Computed values

When (SF3)(BF4) [P3_1, no. 144] (element: S) is calculated with BSE on r2SCAN, the BSE depth of the lowest-energy S K-edge XAS peak below the CBM is 8.0 eV and the linear dichroism at the S 1s absorption edge is 1.06 Mb.